Simulation summary

RPBE//r2SCAN+rVV10 run on clean InP(111)A-2×2, neutral Ga atom on In's site, 1.80 nm² cell (remark: r2SCAN+rVV10 missed its lab check) finished: segregation energy from the fifth atomic layer to the top atomic layer (negative if favourable) = 0.02 eV, third-atomic-layer segregation energy referenced to the fifth atomic layer (negative if exothermic) = -0.03 eV
rev-vdW-DF2//r2SCAN+rVV10 run on bare GaN(112̄0) surface, neutral Be atom on Ga's site, 1.14 nm² supercell (remark: r2SCAN+rVV10 missed its lab check; may include the trapping of the dopant's carrier) finished: segregation energy from the fifth atomic layer to the top atomic layer (negative if favourable) = -0.73 eV, segregation energy, atomic layer 5 → atomic layer 2 (negative values favor segregation) = -0.18 eV, third-atomic-layer segregation energy referenced to the fifth atomic layer (negative if exothermic) = -0.05 eV, E_seg, L5 → L4 (negative if favorable) = -0.03 eV